According to LAK ΔSCF on r2SCAN geometries, an O atom (neighbours Ga at 1.80 Å (which has 4 O), Zn at 1.91 Å (4 O), In at 2.18 Å (5 O)) in amorphous InGaZnO4 (defect-free, quenched sample 1) (remark: not checked against measurements; a learned potential made the glass) has a ΔBE(O 1s) relative to the O mean in the defect-free film of 0.14 eV.